CdMnV2O6 (P21/m) / PBE+U / theoretical band gap E_g 2.13 eV
KCu2TaS4 (Ama2) / hybrid DFT (HSE06) / theoretical band gap E_g 3.04 eV
Cs2PoBr6 (Fm-3m) / r2SCANh / theoretical band gap E_g 3.40 eV
SrAuGaGe2 (I4mm) / DFT (r2SCAN) / theoretical band gap E_g 0.00 eV
MgZn3Se4 (I-42m) / an optimally tuned hybrid with spin-orbit coupling / theoretical band gap E_g 3.24 eV
LiTlF4 (I41/a) / hybrid DFT (HSE06) / theoretical band gap E_g 4.56 eV
Fr4Sn2S5 (Cm) / DFT (r2SCAN) / theoretical band gap E_g 2.46 eV
GaBr2 (gallium(II) bromide) (Pnna) / DD-r2SCANH with spin-orbit coupling / theoretical band gap E_g 4.66 eV
BeTe (F-43m) / hybrid DFT (HSE06) / theoretical band gap E_g 2.67 eV; vs expt.: band gap = 2.8 eV
K2CaHfSe4 (P2/m) / hybrid DFT (HSE06) / theoretical band gap E_g 1.70 eV
ScV2Mn6Ge4 (P6/mmm) / DFT (r2SCAN) / theoretical band gap E_g 0.00 eV
Sr(IO3)2 (strontium iodate) (P21) / DFT-PBE / theoretical band gap E_g 3.84 eV
Na3YP6O18 (P312) / DD-r2SCANH with spin-orbit coupling / theoretical band gap E_g 9.60 eV
AcGaO3 (Pm-3m) / r2SCANh / theoretical band gap E_g 4.92 eV
Rb2ZnGeTe4 (C2) / DFT (r2SCAN) / theoretical band gap E_g 1.43 eV
Rb2CuSbSe4 (P21/m) / hybrid DFT (HSE06) / theoretical band gap E_g 1.47 eV
RbSbF6 (rubidium hexafluoroantimonate) (R-3) / PBE0 / theoretical band gap E_g 8.52 eV
B2CN2 (R3m) / r2SCAN+rVV10 / theoretical band gap E_g 2.90 eV
La3SnSe3 (C2) / hybrid DFT (HSE06) / theoretical band gap E_g 0.31 eV
NaAgF3 (Cc) / DFT (r2SCAN) / theoretical band gap E_g 0.56 eV
RhNbO4 (Imma) / DD-r2SCANH with spin-orbit coupling / theoretical band gap E_g 1.66 eV
Cd2UO5 (C2/c) / hybrid DFT (HSE06) / theoretical band gap E_g 3.91 eV
TlLu6Sc5O18 (Pc) / hybrid DFT (HSE06) / theoretical band gap E_g 3.79 eV
Li2H4S3 (C2) / hybrid DFT (HSE06) / theoretical band gap E_g 4.63 eV
Sc3Mg (P63/mmc) / DFT-PBE / theoretical band gap E_g 0.00 eV
anti-Ruddlesden-Popper Sr4Sb2O (I4/mmm) / DD-r2SCANH with spin-orbit coupling / theoretical band gap E_g 1.72 eV
LiLuO2 (R-3m) / hybrid DFT (HSE06) / theoretical band gap E_g 6.04 eV
Cs3MnO4 (Imm2) / r2SCAN+U / theoretical band gap E_g 2.36 eV
LaYO3 (lanthanum yttriate) (R-3) / DFT (r2SCAN) / theoretical band gap E_g 4.52 eV
K2CoCl4 (potassium tetrachlorocobaltate(II)) (P21/m) / r2SCAN+U / theoretical band gap E_g 3.71 eV
BPS3 (R3) / r2SCANh / theoretical band gap E_g 3.60 eV
AlBS3 (P61) / DD-r2SCANH / theoretical band gap E_g 3.87 eV